First-principles data

At the r²SCAN+rVV10 on rescaled rev-vdW-DF2 geometries level, Cl in place of one Si atom 4.9 Å below the Ni/Si-terminated NiSi(111) surface (axes b < a < c) (remark: the same calculation in rev-vdW-DF2 missed its lab check on pure metals) shows a substitution energy (Cl taken from gaseous HCl minus ½ H2, Si returned to solid Si) of 3.19 eV.
At the r²SCAN+rVV10 on rescaled rev-vdW-DF2 geometries level, N in place of one Ti atom 1.0 Å below the Si-terminated C54-TiSi2(111) surface (axes a < b < c, N relaxes off the site) (remark: the same calculation in rev-vdW-DF2 missed its lab check on pure metals; the clean surface is partly reconstructed) shows a substitution energy (N taken from gaseous NH3 minus 3/2 H2, Ti returned to solid Ti) of 2.43 eV and a segregation energy (from the like site 4.7 Å deep, negative if this site is favored) of -2.15 eV.
At the BEEF-vdW on rescaled rev-vdW-DF2 geometries level, Br_Mo in Mo(100) (site depth 4.6 Å) (remark: the same calculation in rev-vdW-DF2 missed its lab check on pure metals) shows a substitution energy (Br taken from gaseous HBr minus ½ H2, Mo returned to solid Mo) of 4.27 eV.
At the r²SCAN+rVV10 on rescaled rev-vdW-DF2 geometries level, the Ge_Si defect 3.5 Å beneath the Ni-terminated (100) surface of δ-Ni₂Si (b < a < c setting) (remark: the same calculation in rev-vdW-DF2 missed its lab check on pure metals; the clean slab may be magnetic) shows a substitution energy (Ge taken from solid Ge, Si returned to solid Si) of 0.80 eV.
At the RPBE on rescaled rev-vdW-DF2 geometries level, one Ag atom filling a single Ta vacancy 4.0 Å beneath the Al-terminated (110) facet of Al₃Ta (remark: the same calculation in rev-vdW-DF2 missed its lab check on pure metals) shows a substitution energy (Ag taken from solid Ag, Ta returned to solid Ta) of 1.60 eV.
According to r²SCAN+rVV10 on rescaled rev-vdW-DF2 geometries, one Sb atom in Cu(100) (substitutional site, top surface layer) (remark: the same calculation in rev-vdW-DF2 missed its lab check on pure metals) has a substitution energy (Sb taken from gaseous SbH3 minus 3/2 H2, Cu returned to solid Cu) of -2.61 eV and a segregation energy (from the like site 5.4 Å deep, negative if this site is favored) of -1.88 eV.
According to BEEF-vdW on rescaled rev-vdW-DF2 geometries, one Al atom filling a single Mo vacancy 2.4 Å beneath the Si-terminated (110) facet of Mo₃Si (remark: the same calculation in rev-vdW-DF2 missed its lab check on pure metals) has a substitution energy (Al taken from solid Al, Mo returned to solid Mo) of 0.64 eV and a segregation energy (from the like site 4.1 Å deep, negative if this site is favored) of -0.07 eV.
At the r²SCAN+rVV10 on rescaled rev-vdW-DF2 geometries level, a substitutional Sb atom in the topmost atomic layer of the stepped Rh(211) surface (remark: the same calculation in rev-vdW-DF2 missed its lab check on pure metals; the slab may have a lower magnetic state) shows a substitution energy (Sb taken from gaseous SbH3 minus 3/2 H2, Rh returned to solid Rh) of -4.30 eV and a segregation energy (from the like site 4.5 Å deep, negative if this site is favored) of -2.63 eV.
According to r²SCAN+rVV10 on rescaled rev-vdW-DF2 geometries, Cu in place of one W atom 2.2 Å below the W(110) surface (remark: the same calculation in rev-vdW-DF2 missed its lab check on pure metals) has a substitution energy (Cu taken from solid Cu, W returned to solid W) of 1.57 eV and a segregation energy (from the like site 4.4 Å deep, negative if this site is favored) of -0.05 eV.
According to r²SCAN+rVV10 on rescaled rev-vdW-DF2 geometries, one In atom filling a single Rh vacancy 4.3 Å beneath the Al/Rh-terminated (110) facet of RhAl (remark: the same calculation in rev-vdW-DF2 missed its lab check on pure metals) has a substitution energy (In taken from gaseous InH3 minus 3/2 H2, Rh returned to solid Rh) of 2.05 eV.
At the BEEF-vdW on rescaled rev-vdW-DF2 geometries level, substitutional O on one Si site 0.5 Å below the Si-terminated (112) surface of tetragonal MoSi₂ (O displaced from the lattice site after relaxation) (remark: the same calculation in rev-vdW-DF2 missed its lab check on pure metals) shows a substitution energy (O taken from gaseous H2O minus H2, Si returned to solid Si) of 0.37 eV and a segregation energy (from the like site 4.4 Å deep, negative if this site is favored) of -3.29 eV.
According to RPBE on rescaled rev-vdW-DF2 geometries, substitutional P at the Ti site 4.2 Å below the Al-terminated γ-TiAl(110) surface (Miller indices refer to the four-atom cell) (remark: the same calculation in rev-vdW-DF2 missed its lab check on pure metals) has a substitution energy (P taken from gaseous PH3 minus 3/2 H2, Ti returned to solid Ti) of 0.00 eV.
At the BEEF-vdW on rescaled rev-vdW-DF2 geometries level, platinum substituted for one silicon atom 1.4 Å beneath the silicon-terminated (011) surface of RhSi with the MnP-type structure (axis convention b < a < c, Pt relaxes away from the substitutional site) (remark: the same calculation in rev-vdW-DF2 missed its lab check on pure metals) shows a substitution energy (Pt taken from solid Pt, Si returned to solid Si) of 2.19 eV and a segregation energy (from the like site 4.2 Å deep, negative if this site is favored) of -0.71 eV.
According to r²SCAN+rVV10 on rescaled rev-vdW-DF2 geometries, Cu in place of one Ir atom 0.3 Å below the Al/Ir-terminated IrAl(110) surface (remark: the same calculation in rev-vdW-DF2 missed its lab check on pure metals) has a substitution energy (Cu taken from solid Cu, Ir returned to solid Ir) of 0.84 eV and a segregation energy (from the like site 4.4 Å deep, negative if this site is favored) of -0.84 eV.
According to RPBE on rescaled rev-vdW-DF2 geometries, one Sn atom filling a single Ni vacancy 4.2 Å beneath the Al/Ni-terminated (110) facet of NiAl (remark: the same calculation in rev-vdW-DF2 missed its lab check on pure metals) has a substitution energy (Sn taken from solid α-Sn, Ni returned to ferromagnetic solid Ni) of 3.56 eV.
According to BEEF-vdW on rescaled rev-vdW-DF2 geometries, one Ag atom in Ru(0001) (substitutional site, top surface layer) (remark: the same calculation in rev-vdW-DF2 missed its lab check on pure metals) has a substitution energy (Ag taken from solid Ag, Ru returned to solid Ru) of 0.14 eV and a segregation energy (from the like site 4.2 Å deep, negative if this site is favored) of -1.63 eV.
According to r²SCAN+rVV10 on rescaled rev-vdW-DF2 geometries, one Ge atom filling a single Si vacancy 4.4 Å beneath the Co/Si-terminated (100) facet of CoSi (remark: the same calculation in rev-vdW-DF2 missed its lab check on pure metals; the slab may have a lower magnetic state; the clean slab may be magnetic) has a substitution energy (Ge taken from solid Ge, Si returned to solid Si) of 1.04 eV.
According to BEEF-vdW on rescaled rev-vdW-DF2 geometries, a single Hf_Si defect 0.4 Å beneath the Si-terminated NbSi₂(101̄2) surface (remark: the same calculation in rev-vdW-DF2 missed its lab check on pure metals) has a substitution energy (Hf taken from solid Hf, Si returned to solid Si) of 0.92 eV and a segregation energy (from the like site 4.1 Å deep, negative if this site is favored) of -0.59 eV.
At the r²SCAN+rVV10 on rescaled rev-vdW-DF2 geometries level, one Br atom filling a single Al vacancy 4.1 Å beneath the Al/Co-terminated (110) facet of CoAl (remark: the same calculation in rev-vdW-DF2 missed its lab check on pure metals; the slab may have a lower magnetic state) shows a substitution energy (Br taken from gaseous HBr minus ½ H2, Al returned to solid Al) of 6.35 eV.
According to RPBE on rescaled rev-vdW-DF2 geometries, a single Pt_Si defect 2.7 Å beneath the Si-terminated IrSi(011) surface (b < a < c setting) (remark: the same calculation in rev-vdW-DF2 missed its lab check on pure metals) has a substitution energy (Pt taken from solid Pt, Si returned to solid Si) of 3.04 eV.
According to r²SCAN, Ti-site Au in amorphous TiN (site-averaged) (remark: not checked against measurements; a learned potential made the glass) has a substitution energy (against bulk Au and bulk Ti) of 4.19 eV.
At the BEEF-vdW on rescaled rev-vdW-DF2 geometries level, substitutional Sn at a top-layer Si site of Co/Si-terminated CoSi₂(110) (remark: the same calculation in rev-vdW-DF2 missed its lab check on pure metals) shows a substitution energy (Sn taken from solid α-Sn, Si returned to solid Si) of -0.06 eV and a segregation energy (from the like site 3.8 Å deep, negative if this site is favored) of -1.78 eV.
According to r²SCAN+rVV10 on rescaled rev-vdW-DF2 geometries, Sn in place of one Si atom 2.1 Å below the Ru/Si-terminated CsCl-type RuSi(110) surface (remark: the same calculation in rev-vdW-DF2 missed its lab check on pure metals) has a substitution energy (Sn taken from solid α-Sn, Si returned to solid Si) of 2.32 eV and a segregation energy (from the like site 4.2 Å deep, negative if this site is favored) of 0.01 eV.
According to RPBE on rescaled rev-vdW-DF2 geometries, one As atom filling a single Ti vacancy 1.3 Å beneath the Al-terminated (110) facet of Al₃Ti (As displaced from the lattice site after relaxation) (remark: the same calculation in rev-vdW-DF2 missed its lab check on pure metals) has a substitution energy (As taken from gaseous AsH3 minus 3/2 H2, Ti returned to solid Ti) of 1.30 eV and a segregation energy (from the like site 4.0 Å deep, negative if this site is favored) of -0.11 eV.
According to rev-vdW-DF2, one Br atom filling a single Sc vacancy 2.6 Å beneath the Al/Sc-terminated (111) facet of Al₃Sc (Br displaced from the lattice site after relaxation) (remark: this method missed its lab check on pure metals) has a substitution energy (Br taken from gaseous HBr minus ½ H2, Sc returned to solid Sc) of 2.85 eV and a segregation energy (from the like site 4.9 Å deep, negative if this site is favored) of -1.49 eV.
At the BEEF-vdW on rescaled rev-vdW-DF2 geometries level, a substitutional Hf atom in the topmost atomic layer of the stepped Ir(211) surface (remark: the same calculation in rev-vdW-DF2 missed its lab check on pure metals) shows a substitution energy (Hf taken from solid Hf, Ir returned to solid Ir) of -2.67 eV and a segregation energy (from the like site 4.6 Å deep, negative if this site is favored) of -0.44 eV.
According to PBEsol on r²SCAN geometries, Ru-site Mo in amorphous Ru₃₇Ta₃₇N₂₆ (site-averaged) (remark: not checked against measurements; a learned potential made the glass; only 2 sites gave a value) has a substitution energy (against bulk Mo and bulk Ru) of 0.38 eV.
According to r²SCAN, Ta-site Ti in amorphous Ta₇₅Si₂₅ (site-averaged) (remark: not checked against measurements; a learned potential made the glass) has a substitution energy (against bulk Ti and bulk Ta) of -0.30 eV.
According to BEEF-vdW on rescaled rev-vdW-DF2 geometries, one Zn atom filling a single Ni vacancy 3.8 Å beneath the Si-terminated (111) facet of NiSi₂ (remark: the same calculation in rev-vdW-DF2 missed its lab check on pure metals) has a substitution energy (Zn taken from solid Zn, Ni returned to ferromagnetic solid Ni) of 2.98 eV.
At the rev-vdW-DF2 level, the Al-terminated (001) surface of θ-CuAl₂ with one first-layer Al atom replaced by Si (remark: this method missed its lab check on pure metals) shows a substitution energy (Si taken from solid Si, Al returned to solid Al) of 0.28 eV and a segregation energy (from the like site 4.7 Å deep, negative if this site is favored) of -0.23 eV.
According to rev-vdW-DF2, B_Ta in Ta(110) (site depth 4.6 Å) (remark: this method missed its lab check on pure metals) has a substitution energy (B taken from gaseous BH3 minus 3/2 H2, Ta returned to solid Ta) of 0.62 eV.
According to BEEF-vdW on rescaled rev-vdW-DF2 geometries, one I atom in Pd(100) (substitutional site, top surface layer) (I displaced from the lattice site after relaxation) (remark: the same calculation in rev-vdW-DF2 missed its lab check on pure metals) has a substitution energy (I taken from gaseous HI minus ½ H2, Pd returned to solid Pd) of -1.50 eV and a segregation energy (from the like site 3.9 Å deep, negative if this site is favored) of -1.70 eV.